Computed values

| Formula | Symmetry | Functional | Result |
|---|---|---|---|
| SrGeMoO5 | C2/c | HSE | calculated band gap Eg 1.27 eV |
| RhOsO4 | Cmmm | r²SCAN | DOS at EF with SOC 0.16 per eV per atom; SOC-corrected cohesive energy 5.19 eV/atom |
| NiAgZn2 | P4/mmm | r²SCAN | colour parameter L* 78; CIE 1976 a* coordinate 11; yellowness (b*) 13; CIELAB chroma 17 |
| Cu5SnO4(BO3)2 | P21/c | r2SCAN+U | width of the fully spin-polarized energy window below the VBM 0.09 eV; energy separation between the spin-up and spin-down conduction band minima 0.11 eV |
| ZrSnS3 | Pnma | r2SCAN+rVV10 | effective hole mass parallel to a 0.60 m0; hole mass along the b-axis 0.81 m0; hole eff. mass (c direction) 1.4 m0 |
| Sc5Au4Sn | P4/mmm | r²SCAN | volume-normalised absorption cross-section of a small spherical particle in water over 400–700 nm 23 μm²/μm³; volume-normalised absorption cross-section of a small spherical particle in water over 700–1350 nm 7.6 μm²/μm³ |
| CaPdPt3B | P6/mmm | r²SCAN | elastic constant C11 262 GPa; elastic constant C12 122 GPa; elastic constant C13 110 GPa; elastic constant C33 296 GPa; elastic constant C44 44.4 GPa |
| UNp2O6 | Immm | r2SCAN+U | hull distance 3 meV per atom; volumetric mass density 11.04 g cm⁻³ |
| La5Sn3O | I4/mcm | r²SCAN | La 5d orbital occupancy per atom 1.9; occupied La 5d band center relative to the Fermi level -2.09 eV; La 4f orbital occupancy per atom 0.1; occupied La 4f band center relative to the Fermi level -1.99 eV; Sn 5s orbital occupancy per atom 1.4; occupied Sn 5s band center relative to the Fermi level -7.03 eV |
| NaSrBiCl6 | P-31c | r2SCAN+rVV10 | splitting of the top two valence bands 0.00 eV |
| C4H15NO12Si5 | P21 | r2SCAN+SOC | VB spin splitting 10 meV; valence-band spin-splitting coefficient α 0.06 eV Å; spin splitting ΔCB 0.00 meV |
| C15H14O5S | P-1 | r2SCAN+rVV10 | me* (4° from [110]) 22 m0 |
| FeNi4Cu3 | I4/mmm | r²SCAN | formation energy from the elements 0.02 eV/atom |
| Ni2Pt | C2/m | r²SCAN | magnitude of the Ni spin magnetic moment with spin-orbit coupling 0.92 μB; magnitude of the Pt spin magnetic moment with spin-orbit coupling 0.38 μB; net spin magnetic moment including spin–orbit interaction 2.06 μB per formula unit |
| CrFe2Zn | Cmmm | r²SCAN | atomic volume 12.0 Å3/atom |
| VNiSi | Pnma | r²SCAN | EFG tensor eigenvalue Vzz for V -1.41 ×10²¹ V/m²; electric field gradient asymmetry η at the vanadium nucleus 0.70; magnitude of e²qQ/h at the V site 1.77 MHz; V NQR frequency ν_NQR (highest line) 0.359 MHz; EFG tensor eigenvalue Vzz for Ni 0.93 ×10²¹ V/m²; electric field gradient asymmetry η at the nickel nucleus 0.57 |
| RuCuZn4 | Cmmm | r²SCAN | resistivity–mean free path product along the worst axis 21.8 ×10⁻¹⁶ Ω m² |
| Zr2Se2BrCl | Pmm2 | r2SCAN+rVV10 | formation energy from the elements -1.71 eV/atom |
| CaNi | Cmcm | r²SCAN | atomic volume 21.8 Å3/atom |
| Ba2InBiP | P21/m | r2SCAN+rVV10 | colour parameter L* 65; CIE 1976 a* coordinate 0.00; yellowness (b*) -3; CIELAB chroma 3 |
| Be2SnSiP4 | I-4 | r²SCAN | bulk elastic modulus 88 GPa |
| Sr2CdNpO6 | P21/c | r2SCAN+U | formation energy from the elements -2.87 eV/atom |
| ZrPd3Zn2 | P-3m1 | r²SCAN | spectral reflectance R(λ) at 450 nm 40 %; spectral reflectance R(λ) at 550 nm 43 %; spectral reflectance R(λ) at 633 nm 47 %; spectral reflectance R(λ) at 650 nm 50 % |
| NaErWMoO8 | I-4 | r²SCAN | DOS effective mass md* of the conduction band 4.6 m0; effective density of states at the conduction band edge at room temperature 2.5e+20 cm⁻³; CB1–CB2 separation 0.48 eV; hole mass 3.4 m0; density of states effective mass of holes 7.0 m0; Nv at room temperature 4.6e+20 cm⁻³ |